{"compound": "SiNb2N3", "space_group": "P-3m1", "system": "(0001) biaxial strain, ε∥ = -3.6%, ε⊥ = 0", "method": "PBE", "mean NN distance [angstrom]": 2.028, "shortest N–neighbor distance in the first coordination shell [angstrom]": 1.876, "longest center-to-vertex distance in the N coordination polyhedron [angstrom]": 2.176}
{"compound": "Pb2ScNbO6", "space_group": "P4/mmm", "system": "at the lattice parameters of Ca2ScNbO6", "method": "r2SCAN", "mean NN distance [angstrom]": 2.118, "mean distance d_avg of the 4 nearest atoms from the Pb site [angstrom]": 2.684}
{"compound": "Ti5Ge3", "space_group": "P6_3/mcm", "system": "+3% uniaxial deformation along [0001], cell otherwise fixed", "method": "PBEsol", "mean NN distance [angstrom]": 2.587, "shortest Ge–neighbor distance in the first coordination shell [angstrom]": 2.566, "longest center-to-vertex distance in the Ge coordination polyhedron [angstrom]": 3.126}
{"compound": "VO2", "system": "two-dimensional (2D) nanosheet", "method": "PBEsol", "mean NN distance [angstrom]": 1.930, "geometric thickness (center to center of the outermost atoms) [angstrom]": 2.254, "a-axis lattice constant [angstrom]": 2.713, "mean distance d_avg of the 6 nearest atoms from the V site [angstrom]": 1.930}
{"compound": "Pb2HfSnO6", "space_group": "I4mm", "system": "at the lattice parameters of Pb2HfTiO6", "method": "PBEsol", "mean NN distance [angstrom]": 2.112, "mean distance d_avg of the 6 nearest atoms from the Sn site [angstrom]": 2.020}
{"compound": "ZrMo2S6", "system": "two-dimensional (2D) nanosheet", "method": "PBEsol", "mean NN distance [angstrom]": 2.429, "geometric thickness (center to center of the outermost atoms) [angstrom]": 3.329, "a-axis lattice constant [angstrom]": 3.271, "b-axis length [angstrom]": 17.18, "mean distance d_avg of the 6 nearest atoms from the Mo site [angstrom]": 2.439}
{"compound": "Li2Pd3SC8", "space_group": "R-3m", "system": "at the lattice parameters of Li2Pd3SO8", "method": "PBE", "mean NN distance [angstrom]": 1.941, "average distance from the C site to its first coordination shell [angstrom]": 1.965}
{"compound": "LaTl3", "space_group": "Pm-3m", "system": "on the lattice of LaIn3", "method": "PBEsol", "mean NN distance [angstrom]": 3.327, "mean distance d_avg of the 12 nearest atoms from the Tl site [angstrom]": 3.327}